Computed values

clean (110)-oriented NiAl surface, surface Ni atom (bonded to 6 Al and 4 Ni, and to O of the adsorbate; 0.1 Å below the adsorbate-free surface's top heavy atom) beside reacted acetic acid (split into C2H3O (on Al and Ni) and OH (on Al and Ni)), coverage 1.08 per nm² | r²SCAN ΔSCF on r²SCAN+rVV10 geometries (remark: its lab check passed, but had no case like this; other products may be lower) | core-level Ni 2p3/2 binding energy (from the Fermi level, calibrated to one measured line): 852.37 eV | core-level Ni 2p3/2 binding-energy shift (relative to the substrate's own line): -0.50 eV | initial-state part of the Ni 2p3/2 shift (relative to the substrate's own line): -0.31 eV | final-state (screening) part of the Ni 2p3/2 shift (relative to the substrate's own line): -0.19 eV
pristine (010) facet of Pnma NiSi (smallest lattice constant b), surface Ni atom (bonded to 4 Si, and to Xe of the adsorbate; 0.1 Å above the adsorbate-free surface's top heavy atom) beside reacted XeF2 (split into Xe (on Ni) and 2 × F (on Si)), coverage 0.89 per nm² | RPBE ΔSCF on r²SCAN+rVV10 geometries (remark: its lab check passed, but had no case like this; the thin slab distorts; the surface is metastable, as it has a lower form; its calibration, in a metal, may not carry over; other products may be lower) | core-level Ni 2p3/2 binding energy (from the Fermi level, calibrated to one measured line): 852.82 eV